{"formula": "zincblende SiGe(110) surface", "case": "9.9-Å-thick slab passivated with hydrogen", "xc": "r2SCAN meta-GGA", "nucleus-to-nucleus film thickness excluding hydrogen atoms [Å]": 7.783, "shortest distance between non-H atoms [Å]": 2.383}